Simulation summary

Task: estimate the r2SCAN meta-GGA result for a Ga atom (bonded to 4 O; 2.76 Å from the defect) at an O vacancy holding two H (charge 0; as two H on metals; the missing O was bonded to 1 In, 1 Ga and 1 Zn; nearest metals Zn at 2.1 Å, In at 2.1 Å, Zn at 2.7 Å, Ga at 3.0 Å and Ga at 3.1 Å) in a-InGaZnO4 model prepared by cooling at 3 K/ps (remark: not checked against measurements; a learned potential made the glass; with the core hole its sign may differ).
Answer: initial-state Ga 1s binding energy relative to the average for gallium in the defect-free film 0.27 eV and initial-state gallium 1s core-electron binding energy minus that of the same atom without the defect 0.00 eV

Q: What does LAK on r2SCAN geometries give for an O atom (bonded to 1 In and 3 Zn; 3.64 Å from the defect) at interstitial H (charge +1; as a hydroxyl; nearest metals Zn at 2.6 Å, Zn at 2.6 Å, In at 2.6 Å, Zn at 2.8 Å and Zn at 2.8 Å) in amorphous indium gallium zinc oxide with an atomic ratio of In:Ga:Zn = 5:1:6 (remark: such values missed their lab check; a learned potential made the glass; includes a lasting rearrangement of the glass)?
A: The nuclear quadrupole coupling constant C_Q of ¹⁷O is -2.39 MHz.